Simulation summary

Cr2TeO6 (P42/mnm), (001) surface, 13.7 Å film; r²SCAN; net spin moment 0.52 μ_B/atom
epsilon-FeSi(001) (P213), 8.8 Å thick film; r²SCAN; net spin moment 0.76 μ_B/atom
Dy1 Se1, slab cut parallel to the (001) plane, ~12 Å thick; PBEsol; net spin moment 2.21 μ_B/atom
Fe3 Sn1(10-10) (P63/mmc), 13.9 Å thick film; r²SCAN; net spin moment 1.91 μ_B/atom
Cu2 F8 Zr1(101) (I422), 14.1 Å thick film; HSE06; net spin moment 0.18 μ_B/atom
S1 Sb1 U1(100) (P4/nmm), 8.0 Å thick film; LDA; net spin moment 0.75 μ_B/atom
orthorhombic MnNiGe(010), 3.6 Å thick film; N12; net spin moment 1.31 μ_B/atom
C1 Co4 Ga2 Mn2(101) (I4/mmm), 4.2 Å thick film; PBEsol+SOC; net spin moment 1.12 μ_B/atom
Fe1 Ge1 Mn1(010) (Pmmn), 5.7 Å thick film; HSE06; net spin moment 2.36 μ_B/atom
Co3CuAl2 (P4mm); r²SCAN; net spin moment 0.64 μ_B/atom
La1 O6 Ru1 Sb1(11-20) (P312), 7.9 Å thick film; HSE06; net spin moment 0.22 μ_B/atom
Np2Pt2In (P4/mbm), (100) surface, 3.8 Å film; r²SCAN; net spin moment 1.70 μ_B/atom
Co3 Pd1 Pt1(11-20) (R3m), 9.2 Å thick film; r²SCAN; net spin moment 1.32 μ_B/atom
Co1 Ir2 Sc3(10-10) (P-3m1), 7.7 Å thick film; HSE06; net spin moment 0.23 μ_B/atom
CsReCl6, (11-20) film, about 14 Å thick (on the ordered crystal's own axes), with Br for the outermost Cl; HSE06; net spin moment 0.25 μ_B/atom
Fe2CoPtB2 (Fmm2); r²SCAN; net spin moment 1.09 μ_B/atom
Cr1 P1 S3 Te1 (C2/m), 2D slab, 2-layer stack; r²SCAN; net spin moment 0.50 μ_B/atom
inverse Heusler Fe2CoSi (F-43m), (110) surface, 3.9 Å film; BEEF-vdW; net spin moment 1.50 μ_B/atom
Ti3VO8 (C222); AM05; net spin moment 0.08 μ_B/atom
Ni6 Pd1 Pt2(100) (P42/mnm), 11.5 Å thick film; r²SCAN; net spin moment 0.69 μ_B/atom
Fe3Co2Pd (P4/mmm), (110) surface, 3.8 Å film; PBEsol; net spin moment 2.13 μ_B/atom
Ca1 Fe1 Ir1 P2(100) (I-4m2), 3.9 Å thick film; PBEsol (remark: doubtful: the cells may differ in a second way, such as a distortion that only some of them made, so their differences needn't come from the stated change); net spin moment 0.40 μ_B/atom
Cu2 F6 La1(110) (C2/m), 11.1 Å thick film; PBEsol; net spin moment 0.11 μ_B/atom
Mn1 P1 Pd1(100) (P4/nmm), 5.4 Å thick film; HSE06; net spin moment 1.33 μ_B/atom
Nb1 O4 V1(001) (P2/c), 10.0 Å thick film; v2-sregTM; net spin moment 0.33 μ_B/atom
Mo2 O6 V1(001) (P42/mnm), 12.5 Å thick film; BEEF-vdW (remark: doubtful: the cell's symmetry or starting geometry may have kept it from a lower structure); net spin moment 0.17 μ_B/atom
Cu2 Ge3 O8 (C2/m); HISS (remark: not the ground state); net spin moment 0.15 μ_B/atom
CaCoMnGe2 (I-4m2), (100) surface, 7.9 Å film; PBEsol; net spin moment 0.60 μ_B/atom
Fe7 V6 (R-3m); PBEsol (remark: doubtful); net spin moment 0.29 μ_B/atom
alpha-Cu3V2O8(001), 18.2 Å thick film; r²SCAN; net spin moment 0.23 μ_B/atom
ScInCrF6 (C2), (100) surface, 11.6 Å film; HSE06; net spin moment 0.44 μ_B/atom
Cu1 Fe1 O3 (R-3); r²SCAN (remark: not the ground state); net spin moment 0.60 μ_B/atom